Simulation summary

[r2SCAN+rVV10 on rescaled PBEsol geometries] cobalt disilicide, close-packed B-type step (triangular microfacet) on the (111) surface, CaF2-type, no reconstruction, vicinal (110) with 4.3 Å wide terraces ending in a complete Si-Co-Si trilayer, step one trilayer high, lowest-energy edge (PBEsol, mid-range μ), stoichiometric, minimum edge CN = 6 on Co (remark: this method missed its lab check): formation energy per step-edge period = 748 meV, step formation energy β per unit length = 199.4 meV/Å
[LDA on rescaled PBEsol geometries] ruthenium aluminide (#221), step along [010] on the Al-terminated (100) surface, vicinal (501), terrace width = 14.9 Å, step height = 1 layer, unreconstructed, minimum-energy edge termination (PBEsol, midpoint μ), CN_min = 6 (Al), Al excess vs bulk + terraces = 0.5 atoms/period (remark: the same calculation in r2SCAN+rVV10 missed its lab check): step energy per repeat unit at the midpoint of the pure-element chemical potential limits = 934 meV, step formation energy β per unit length (chemical potentials halfway between the elemental limits) = 315.4 meV/Å, ledge energy per edge period in equilibrium with a pure ruthenium reservoir = 1248 meV, ledge energy per edge period in equilibrium with a pure aluminum reservoir = 620 meV
[DFT (PBEsol)] titanium nitride (#225), square-microfaceted, densely packed step (type A) on the (111) surface, terminated by N atoms,, vicinal (113), terrace width = 4.3 Å, step height = 1 layer, unreconstructed, minimum-energy edge termination (PBEsol, midpoint μ), CN_min = 3 (N), N deficit vs bulk + terraces = 0.33 atoms/period (remark: the same calculation in r2SCAN+rVV10 missed its lab check; the unreconstructed terrace may be unstable against steps): step energy per repeat unit at the midpoint of the pure-element chemical potential limits = -650 meV, step formation energy β per unit length (chemical potentials halfway between the elemental limits) = -218.3 meV/Å, ledge energy per edge period in equilibrium with a pure titanium reservoir = -1298 meV, ledge energy per edge period in equilibrium with a pure nitrogen reservoir = -2 meV
[r2SCAN+rVV10 on rescaled PBEsol geometries] nickel monoaluminide (#221), step along [010] on the Al-terminated (100) surface, stepped (401) surface, terraces 11.4 Å across, non-reconstructed one-layer step, edge termination of second-lowest PBEsol formation energy with chemical potentials halfway between their limits, most undercoordinated atom Al (6 neighbors), Al-enriched by 0.5 atoms per repeat length compared with bulk and terraces (remark: this method missed its lab check; may include a rearrangement that the flat terrace's cell can't make): step energy per repeat unit at the midpoint of the pure-element chemical potential limits = 570 meV, step formation energy β per unit length (chemical potentials halfway between the elemental limits) = 199.4 meV/Å, ledge energy per edge period in equilibrium with a pure nickel reservoir = 914 meV, ledge energy per edge period in equilibrium with a pure aluminum reservoir = 225 meV
[r2SCAN+rVV10 on rescaled PBEsol geometries] Al (Fm-3m), A step (close-packed, with a square microfacet) on the (111) surface, unreconstructed, one layer high, from the vicinal (557) surface with terraces 13.9 Å wide (remark: this method missed its lab check): formation energy per step-edge period = 272 meV, step formation energy β per unit length = 96.7 meV/Å
[RPBE on rescaled PBEsol geometries] Co (P63/mmc), open step along [1-100] on the (0001) surface, unreconstructed, one layer high, from the vicinal (11-24) surface with terraces 2.5 Å wide, mean of two alternating steps (remark: the same calculation in r2SCAN+rVV10 missed its lab check): formation energy per step-edge period = 759 meV, step formation energy β per unit length = 174.3 meV/Å
[LDA on rescaled PBEsol geometries] rhodium (#225), surface step with line direction [010] on the (100) plane, obtained from the unreconstructed stepped (701) surface with single-layer steps and 13.2 Å terraces (remark: the same calculation in r2SCAN+rVV10 missed its lab check): formation energy per step-edge period = 505 meV, step formation energy β per unit length = 134.4 meV/Å
[RPBE on rescaled PBEsol geometries] tungsten (#229), surface step with line direction [1-10] on the (110) plane, obtained from the unreconstructed stepped (5 5 -2) surface with single-layer steps and 7.9 Å terraces (remark: the same calculation in r2SCAN+rVV10 missed its lab check): formation energy per step-edge period = 917 meV, step formation energy β per unit length = 202.8 meV/Å
[r2SCAN+rVV10 on rescaled PBEsol geometries] Ag (Fm-3m), B step (close-packed, with a triangular microfacet) on the (111) surface, unreconstructed, one layer high, from the vicinal (775) surface with terraces 15.7 Å wide (remark: this method missed its lab check): formation energy per step-edge period = 256 meV, step formation energy β per unit length = 88.4 meV/Å
[r2SCAN+rVV10 on rescaled PBEsol geometries] molybdenum (#229), surface step with line direction [1-11] on the (110) plane, obtained from the unreconstructed stepped (3 2 -1) surface with single-layer steps and 6.4 Å terraces (remark: this method missed its lab check): formation energy per step-edge period = 478 meV, step formation energy β per unit length = 175.4 meV/Å
[r2SCAN+rVV10 on rescaled PBEsol geometries] Cu (Fm-3m), A step (close-packed, with a square microfacet) on the (111) surface, unreconstructed, one layer high, from the vicinal (335) surface with terraces 8.0 Å wide (remark: this method missed its lab check): formation energy per step-edge period = 332 meV, step formation energy β per unit length = 131.4 meV/Å
[DFT (PBEsol)] nickel disilicide, A-type step on the (111) surface, fluorite phase, monolayer step from vicinal (335), unreconstructed 12.1 Å terraces topped by an intact Si-Ni-Si triple layer, edge termination ranked second in stability by PBEsol at the middle of the chemical potential range, its most undercoordinated atom Si with 5 neighbors, 1 extra Si per repeat unit beyond bulk and terraces (remark: the same calculation in r2SCAN+rVV10 missed its lab check): step energy per repeat unit at the midpoint of the pure-element chemical potential limits = 935 meV, step formation energy β per unit length (chemical potentials halfway between the elemental limits) = 245.3 meV/Å, ledge energy per edge period in equilibrium with a pure nickel reservoir = 1273 meV, ledge energy per edge period in equilibrium with a pure silicon reservoir = 597 meV
[r2SCAN+rVV10 on rescaled PBEsol geometries] molybdenum disilicide, surface step with line direction [1-10] on the (110) plane, C11b structure, unreconstructed, one layer high, from the vicinal (1 1 -1) surface with terraces 7.8 Å wide, third lowest-energy edge termination in PBEsol at midway chemical potentials, whose least coordinated atom is Mo with 5 neighbours, with 1 fewer Si atom per period than the crystal and its terraces would have (remark: this method missed its lab check; run without spin, though a magnetic state lies lower): step energy per repeat unit at the midpoint of the pure-element chemical potential limits = 1402 meV, step formation energy β per unit length (chemical potentials halfway between the elemental limits) = 309.8 meV/Å, ledge energy per edge period in equilibrium with a pure molybdenum reservoir = 1034 meV, ledge energy per edge period in equilibrium with a pure silicon reservoir = 1769 meV
[RPBE on rescaled PBEsol geometries] Ti (P63/mmc), open step along [1-100] on the (0001) surface, unreconstructed, one layer high, from the vicinal (11-24) surface with terraces 2.9 Å wide, mean of two alternating steps (remark: the same calculation in r2SCAN+rVV10 missed its lab check): formation energy per step-edge period = 579 meV, step formation energy β per unit length = 112.8 meV/Å
[LDA on rescaled PBEsol geometries] scandium trialuminide, open step edge parallel to [11-2] between (111) terraces, L12 structure, unreconstructed, one layer high, from the vicinal (132) surface with terraces 5.8 Å wide, second lowest-energy edge termination in PBEsol at midway chemical potentials, whose least coordinated atom is Al with 6 neighbours, with 0.33 fewer Sc atoms per period than the crystal and its terraces would have (remark: the same calculation in r2SCAN+rVV10 missed its lab check): step energy per repeat unit at the midpoint of the pure-element chemical potential limits = 1587 meV, step formation energy β per unit length (chemical potentials halfway between the elemental limits) = 160.5 meV/Å, ledge energy per edge period in equilibrium with a pure aluminum reservoir = 1255 meV, ledge energy per edge period in equilibrium with a pure scandium reservoir = 1920 meV
[DFT (PBEsol)] Ir (Fm-3m), B step (close-packed, with a triangular microfacet) on the (111) surface, unreconstructed, one layer high, from the vicinal (775) surface with terraces 14.9 Å wide (remark: the same calculation in r2SCAN+rVV10 missed its lab check): formation energy per step-edge period = 646 meV, step formation energy β per unit length = 238.3 meV/Å
[RPBE on rescaled PBEsol geometries] WSi2, step along [1-10] on the (110) surface, C11b structure, unreconstructed, one layer high, from the vicinal (2 2 -1) surface with terraces 15.6 Å wide, third lowest-energy edge termination in PBEsol at midway chemical potentials, whose least coordinated atom is W with 5 neighbours, with 1 fewer Si atom per period than the crystal and its terraces would have (remark: the same calculation in r2SCAN+rVV10 missed its lab check; the unreconstructed terrace may be unstable against steps): step energy per repeat unit at the midpoint of the pure-element chemical potential limits = 1523 meV, step formation energy β per unit length (chemical potentials halfway between the elemental limits) = 332.2 meV/Å, ledge energy per edge period in equilibrium with a pure tungsten reservoir = 1292 meV, ledge energy per edge period in equilibrium with a pure silicon reservoir = 1754 meV
[LDA on rescaled PBEsol geometries] Ta (Im-3m), step along [001] on the (110) surface, unreconstructed, one layer high, from the vicinal (750) surface with terraces 13.9 Å wide (remark: the same calculation in r2SCAN+rVV10 missed its lab check): formation energy per step-edge period = 498 meV, step formation energy β per unit length = 152.8 meV/Å
[LDA on rescaled PBEsol geometries] ruthenium (#194), surface step with line direction [-12-10] on the (10-10) plane, single-height step modelled by the stepped (20-21) surface without reconstruction, terraces 8.5 Å across ending in two closely spaced planes, edge termination most favoured by PBEsol, whose most undercoordinated atom is 8-coordinate Ru (remark: the same calculation in r2SCAN+rVV10 missed its lab check): formation energy per step-edge period = 288 meV, step formation energy β per unit length = 107.5 meV/Å